Calculated properties

Compound; Space group; Case; Functional; Remark; Result
hcp Rh; P63/mmc; (11-20) surface, 5.5 Å film; GGA-PBE; -; surface energy 2.48 J/m²
Ta2Si; Ibam; Ge substituting for Si, under -1% of biaxial strain in the (100) plane, 1 in 8; MACE-MPA-0 (machine-learned potential); -; substitution energy 0.93 eV
Cd5S3Te2; I-4m2; (100) facet, slab thickness = 6.6 Å; PBE+D4; -; ionization energy 5.13 eV
BiNbTe4; Imma; (110) surface, 5.7 Å film; GGA-PBEsol; -; surface energy 0.25 J/m²
Cd2Zn3S3Te2; R3m; -; GGA-PBE; -; "lattice constant a 4.179 Å; lattice constant c 51.88 Å; density 4.903 g/cm³; mean distance to the nearest neighbour 2.517 Å; shortest distance between two atoms 2.351 Å"
Rh2O3(II)-type In2O3; -; (010) facet, slab thickness = 8.3 Å; GGA-PBEsol; -; "mean distance to the nearest neighbour 2.108 Å; distance between the film's outermost nuclei 7.759 Å; shortest distance between two atoms 2.022 Å"
CdSiAs2; R3m; neutral Si vacancy, 28-atom cell; GGA-PBEsol; -; "mean outward shift of the defect site's first shell of neighbours -0.470 Å; largest shift of a host atom 2.048 Å"
NiPdPt2Co4O8; C2/m; -; GGA-PBE; -; volume 10.3 Å³ per atom
Ga3AlAsSb3; R3m; neutral missing As atom (VAs), pure-element reservoirs, 32-atom supercell; GGA-PBEsol; doubtful; formation energy 3.05 eV
Cu2ZnSnS4; I-4; Sb on the Sn site (SbSn), 1 in every 4 substituted; GGA-PBEsol; -; substitution energy 1.24 eV
IrSn2; Fm-3m; (111) facet, slab thickness = 14.7 Å; MACE-MPA-0 (machine-learned potential); -; surface energy 0.71 J/m²
Al4AsPSb2; Pm; -; GGA-PBE; -; volume 25.9 Å³ per atom